First-principles data

| Crystal | Symmetry | System | Theory | Result | experimental value |
|---|---|---|---|---|---|
| SnGePb | Imm2, no. 44 | - | PET-OMat-S (machine-learned potential) | lowest optical phonon at the zone centre (negative if imaginary) 32.68 cm⁻¹ | - |
| bronze-phase TiO2 | - | - | PBEsol | lowest optical phonon at the zone centre (negative if imaginary) 121.4 cm⁻¹; mean electronic relative permittivity 6.121 | TiO2 (rutile, P42/mnm): electronic permittivity 7 |
| SiGe7 | Pmm2, no. 25 | applied [100]–[010] shear of +1.5% | PBE | lowest optical phonon at the zone centre (negative if imaginary) 72.45 cm⁻¹ | - |
| Sr2PdO3 | Immm | +2% uniaxial strain along [001], other dimensions held | r²SCAN | lowest optical phonon at the zone centre (negative if imaginary) -120.8 cm⁻¹ | - |